{"formula": "regular Hf atom (as a self-trapping site) near the interface of HfO2/SiO2 on Si0.75Ge0.25(001) strained to Si", "case": "0.7 Å into the amorphous SiO2 from interface 2, the first interface of SiO2 with HfO2, at a site bonded to 5 O", "xc": "HSE", "remark": "one site in one model; shallow levels aren't counted", "stable charge across the gap of Si0.75Ge0.25 [e]": 0.00}
{"formula": "a Si dangling bond (backed by three O) with added Cl near the interface of SiO2 on Si0.75Ge0.25(001) strained to Si", "case": "3.6 Å into the amorphous SiO2 from interface 2", "xc": "r²SCAN", "remark": "one site in one model; shallow levels aren't counted; a lower structure may be missing", "stable charge across the gap of Si0.75Ge0.25 [e]": 0.00}